DFT results

| Crystal | Space group | Case | Functional | Remark | Result |
|---|---|---|---|---|---|
| WMo2TiS8 | P3m1, #156 | - | PBE+D3(BJ) | - | density of states within about 0.4 eV of the Fermi level 0.131 states/eV per atom |
| CuCoSb6 | Pmn21, #31 | +4.5% axial strain in the [010] direction | DFT-LDA | - | density of states within about 0.4 eV of the Fermi level 0.518 states/eV per atom; energy relative to the unstrained cell 8.148 meV/atom; uniaxial stress, positive in tension 2.186 GPa |
| V3TiO8 | P2/m, #10 | pressurized to 15 GPa | rSCAN | - | density of states within about 0.4 eV of the Fermi level 0.389 states/eV per atom; spin polarisation near the Fermi level 99.23 %; largest spin moment on one atom 1.254 μB |
| MoReS3Se | P3m1 | - | vdW-DF-C09 | - | density of states within about 0.4 eV of the Fermi level 0.442 states/eV per atom; spin polarisation near the Fermi level 3.02 %; largest spin moment on one atom 0.131 μB |
| Cd4IrSr | Pmma, #51 | +3% isotropic strain within the (001) plane | GGA-PBEsol | - | density of states within about 0.4 eV of the Fermi level 0.448 states/eV per atom; energy relative to the unstrained cell 9.690 meV/atom; mean in-plane stress, positive in tension 2.184 GPa |
| Pt2SSe3 | P2/m, #10 | -1.5% axial strain in the [010] direction | PBE+D3(BJ) | doubtful: the average over energy may be far from the value at the Fermi level itself, and can even change the other way | density of states within about 0.4 eV of the Fermi level 0.225 states/eV per atom |
| PtNi | P3m1, #156 | NSP calculation | GGA-PBEsol | doubtful | density of states within about 0.4 eV of the Fermi level 1.894 states/eV per atom |
| W4TaZrN6 | P3m1, #156 | - | GGA-PBE | - | density of states within about 0.4 eV of the Fermi level 0.423 states/eV per atom |